Computed values

## Nb2MoGe2 (P4/mbm)
HSEsol results
remark: without LO-TO splitting
highest phonon wavenumber at q = 0 (without LO–TO splitting): 314 cm-1